DFT results

* Nb4InC2Bi [P-6m2], (11-20) face, 8.1-Å-thick slab: GGA-PBEsol surface energy 2.09 J/m2
* CdHg6SeTe6 [Imm2], substitutional Tl impurity at the Hg site (site 1 of 3), substitution level 1/12: SevenNet-l3i5 (machine-learned potential) substitution energy 0.05 eV